First-principles data

Formula & Symmetry & Functional & Bulk modulus K [GPa] \\
\hline
Al2SiTe & I-42d & DFT-LDA & 59 \\
Sr2Nb2O7 & C2/m & MACE-MPA-0 (machine-learned potential) & 67 \\
monoclinic ZnPb$_2$Br$_5$Cl & Cm & DFT (PBEsol) & 17 \\
CaTlSCl & R3m & DFT-LDA & 38 \\
trigonal HfW$_2$SiC$_4$ & P3m1 & HSE06 hybrid DFT & 219 \\
monoclinic InAl$_2$PAs$_2$ & Cm & DFT (PBEsol) & 71 \\
tetragonal ordered Ga$_{0.8}$Al$_{0.2}$Sb & I$\bar{4}$ & DFT-LDA & 56 \\
cubic Sc$_6$In$_2$CN & Fm$\bar{3}$m & PET-OMAD-S (machine-learned potential) & 103 \\
orthorhombic Ga$_4$PAsSb$_2$ & Pmm2 & AM05 & 58 \\
cubic Y$_3$InO & Pm$\bar{3}$m & BEEF-vdW & 81 \\
H5NCl2 & Imm2 & PBEsol+D3(BJ) & 17 \\
tetragonal TiTaCu & P4/nmm & PET-OMat-S (machine-learned potential) & 140 \\